Computed values

At the DFT-LDA level, InAg<sub>4</sub> [No. 12] shows a D(E) averaged from about 0.2 eV below to about 0.2 eV above E<sub>F</sub> of 0.285 states/eV per atom.

At the DFT (PBEsol) level, Heusler SnPd<sub>2</sub>Lu (sheared by +2.25% between the [001] and [110] axes) shows a D(E) averaged from about 0.2 eV below to about 0.2 eV above E<sub>F</sub> of 0.432 states/eV per atom, an average v<sub>F</sub> of 5.699 10⁵ m/s, a Drude plasma energy ħω_p averaged over directions of 4.767 eV, a direction-averaged ρλ of 13.66 10⁻¹⁶ Ω m², an E(ε) − E(0) of 1.294 meV per atom and a σ<sub>shear</sub> of 1.020 GPa.

At the HSE06 hybrid DFT level, SnV [No. 166] shows a D(E) averaged from about 0.2 eV below to about 0.2 eV above E<sub>F</sub> of 0.601 states/eV per atom and an average v<sub>F</sub> of 5.155 10⁵ m/s.

According to HISS+SOC, NbBSe [No. 166] ([1-100] axis strained uniaxially by +1.5%) has a D(E) averaged from about 0.2 eV below to about 0.2 eV above E<sub>F</sub> of 0.152 states/eV per atom.